| Crystal | Symmetry | Case | Functional | Remark | net spin magnetic moment per cell [μB] |
|---|---|---|---|---|---|
| CoPt7 | Fm-3m | Ir substituting for Co (Ir_Co), 1 in 4 | HSE | doubtful | 21.75 |